Sc1 Tc2 (space group I4/mmm, #139) / r2SCAN meta-GGA / electron–phonon coupling constant times mean square phonon energy in r2SCAN 131 meV² / ω_log (r2SCAN) 22.4 meV